r2SCAN predicts that FeBON in P4/nmm has an unsigned quadrupole coupling constant (QCC) of N of 0.064 MHz and a maximum nitrogen nuclear quadrupole resonance (NQR) frequency of 0.048 MHz.